Calculated properties

[Si(C2H4NO2)2(OH)4]²⁻ in aqueous solution, octahedral, singlet, ligand bound by 2 amine N; ligand, in any protonation state: glycinate by ωB97M-V/SMD//B3LYP-D4 with no outer waters → lowest Wiberg bond order from Si to the ligand's amine N 0.37, highest Wiberg bond order from Si to the ligand's amine N 0.40, lowest Wiberg bond order from Si to hydroxide 0.58, highest Wiberg bond order from Si to hydroxide 0.60